Q: What does r2SCAN meta-GGA give for Mo at the Σ5 (310)[001] symmetric tilt grain boundary in fcc Cu (substituting for Cu, 4.95 solute atoms per nm²) (remark: the functionals differ on the solute's moment)?
A: The magnetic moment of the Mo impurity is 1.50 μB.